Simulation summary

When Ni_3/GaN(10-10) (clean surface) (unreacted with the surface) is calculated with DFT (PBEsol) (remark: the same calculation in r2SCAN+rVV10 missed its lab check), the energy of the heaped or upright form less the flat-lying form is 0.92 eV. When a Zn atom (bonded to 4 O; 3.02 Å from the defect) at interstitial H (charge +1; as a hydroxyl; nearest metals In at 2.6 Å, In at 2.6 Å, Zn at 2.8 Å, In at 2.8 Å and Zn at 3.0 Å) in low-density non-crystalline InGaZnO4 (mass density 4.75 g/cm³) is calculated with HSE06 on r2SCAN geometries (remark: such values missed their lab check; a learned potential made the glass), the zinc-67 quadrupolar coupling C_Q is -38.1 MHz. When the A step (close-packed, with a square microfacet) on the (111) surface of NiSi2 (nickel disilicide) (fluorite structure, unreconstructed, terrace ending in a whole Si-Ni-Si layer, one layer high, from the vicinal (223) surface with terraces 15.4 Å wide, third lowest-energy edge termination in PBEsol at midway chemical potentials, whose least coordinated atom is Ni with 4 neighbours, with 1 fewer Si atom per period than the crystal and its terraces would have) is calculated with r2SCAN+rVV10 on rescaled PBEsol geometries (remark: rough, as it depends on the slab's thickness; such dipoles came out smaller than the few measured ones), the step dipole moment per repeat unit (positive when it reduces the work function) is 0.073 D. We ran transition-state theory on r2SCAN+rVV10 on H2 adsorbed on a full inhibitor layer of butanal (bound by butanal → C4H7O* + ½ H2; 3.8 per nm²) on bare Ru(0001) surface (1.57 nm² cell) (remark: this method missed its lab check on layers' densities and losses; includes a rearrangement of the surface; the adsorbed molecule has a nearly broken bond) and found that its Arrhenius parameter E_a of molecular desorption at 250 °C is 0.30 eV, its log10 of the attempt frequency for molecular desorption in s⁻¹ at 250 °C is 15.4, its log10 of the molecular desorption rate constant in s⁻¹ at 150 °C is 11.8, its log10 of the molecular desorption rate constant in s⁻¹ at 250 °C is 12.5 and its log10 of the molecular desorption rate constant in s⁻¹ at 350 °C is 12.9. We ran r2SCAN on r2SCAN+rVV10 geometries on a C atom (in a molecule with no bond to the surface; bonded to 2 H and 2 C; one of 2 alike) of intact adsorbed 3-hexyne on amorphous SiO2 surface at a coverage of 4.1 OH per nm² (coverage 0.69 per nm²) (remark: one small patch, and a learned potential made the glass; the surface is metastable, as it has a lower form) and found that its ground-state partial charge on C from Bader analysis is 0.13 e, its Bader charge on C in the core-hole state, including the charge of the hole is -1.09 e, its core-hole-induced increase in the adsorbate's Bader electron count (overestimates CT) is 0.05 and its difference between the highest and lowest initial-state C 1s shifts of like atoms is 0.14 eV. When cleavage on the (110) plane of GaP (F-43m) (cut between atomic planes 1.93 Å apart, with Ga and P outermost on both sides) is calculated with r2SCAN meta-GGA, the cohesive stress at a rigid separation of 1.4 Å is 11.3 GPa, the cohesive stress at a rigid separation of 1.9 Å is 5.66 GPa, the cohesive stress at a rigid separation of 2.6 Å is 1.69 GPa and the cohesive stress at a rigid separation of 3.6 Å is 0.40 GPa. We ran rev-vdW-DF2//r2SCAN+rVV10 on tetrakis(dimethylamido)hafnium adsorbed on a full inhibitor layer of acetic acid (bound by AcOH + OH* → C2H3O2* + H2O; 4.5 per nm²), less one molecule per cell, on monoclinic ZrO2(-111), hydroxylated (4.5 bridging OH per nm²) (1.33 nm² cell) (remark: not checked against measurements) and found that its non-dissociative adsorption energy (negative if bound) is -0.78 eV. When an isolated pair of neutral Os and Pb atoms (lowest electronic state found, head-on collision, by centre-of-mass energy) is calculated with scalar-relativistic LDA (remark: not checked against measurements), the closest-approach distance at 300 eV is 1.038 angstrom, the closest-approach distance at 1000 eV is 0.791 angstrom and the closest-approach distance at 3000 eV is 0.596 angstrom. We ran optB88-vdW//rev-vdW-DF2 on CH3O(a) → CH3(a) + O(a) on CoSi(100)-Co/Si (remark: the same calculation in rev-vdW-DF2 missed its lab check) and found that its reaction barrier measured from the adsorbed reactant is 1.47 eV. We ran r2SCAN meta-GGA on interfacial Sn in the Cu(111)/bcc-Ta(110) coincidence-lattice supercell (substituting on the most open Cu site, one solute atom per 0.78 nm², matched at 14:10 surface cells, rotated by 10.2°, Ta strained by 3.1% and -2.7%) (remark: not checked against measurements; an idealized interface, with no sites tried inside the Ta) and found that its segregation energy relative to a substitutional site in bulk Cu (negative = favorable segregation) is -0.49 eV. We ran ωB97X-D3(BJ) on the homogeneous gas reaction RuOF4 + H2O → Ru(OH)2F4 (addition route) (remark: spin-contaminated) and found that its triplet-path activation entropy from the free reactants (298 K, 1 bar) is -130.0 J/(mol K) and its zero-point correction to the triplet barrier height measured from the separated reactants is -5.5 kJ/mol. When the reaction [C4H12NSi]H* + HfCl4 → [C4H12NSi]HfCl3* + HCl at a full inhibitor layer of bis(dimethylamino)dimethylsilane (bound by SiMe2(NMe2)2 + 2 H* → SiC4H13N* + C2H7N; 2.0 per nm²) on OH-terminated a-WO3 (4.1 OH/nm²) as a model for tungsten native oxide (1.46 nm² cell) is calculated with ωB97M-V//r2SCAN+rVV10 (remark: not checked against measurements; from a constrained structure, not a true saddle; one patch of a glass that a learned potential made; other bonds change too; the products lie above the transition state; the reference layer relaxed to a lower form), the saddle-point energy relative to the isolated reactants is -0.11 eV. When the reaction GeH4 → GeH3* + H* (opening one of the surface's Si-Ge bonds) on H/Si0.5Ge0.5(100)-(2×1) (two H per dimer, one on each atom) (1.22 nm² cell) is calculated with HSE06-D3(BJ)//r2SCAN+rVV10 with a ωB97M-V cluster correction (remark: not checked against measurements; one random arrangement of the alloy), the E(adsorbed products) − E(separated reactants) is -0.47 eV. We ran HSE06 on r2SCAN geometries on an O atom (neighbours Zn at 1.98 Å (which has 4 O), Zn at 1.99 Å (5 O), Zn at 2.04 Å (4 O), In at 2.20 Å (5 O); 2.46 Å from the defect) at interstitial H (charge 0; as H on metal; nearest metals Zn at 1.7 Å, In at 2.5 Å, Zn at 3.1 Å, In at 3.1 Å and In at 3.3 Å) in amorphous In-Ga-Zn oxide (In:Ga:Zn = 5:1:6) (remark: a learned potential made the glass; the structure isn't a minimum in HSE06; this form is never the stable one in HSE06) and found that its s-orbital spin population in the atom's PAW sphere is 0.005 electrons and its n_p↑ − n_p↓ within the atomic PAW sphere is 0.099 electrons. When the band of the bend of SiH bonded to three Si (2 modes per cell) at the reacting site after the step SiH3* → SiH* + H2(g) (at two bonded surface atoms (Ge-SiH3 and Ge-H)) on otherwise H-covered Si(110) (1.3 nm² cell) is calculated with DFT (PBEsol) (remark: not checked against measurements; the product may have lower forms), the infrared intensity per cell for polarization perpendicular to the surface is 1.7 km/mol. We ran HSE06+rVV10 on r2SCAN+rVV10 geometries on single V atom on freestanding pristine monolayer WSe2 in the 1H phase (remark: not checked against measurements; the top is a crossing of two electronic states; a trap on the path costs more to leave; assumes that the spin changes freely) and found that its through-plane migration barrier across the sheet from the landing site is 1.52 eV.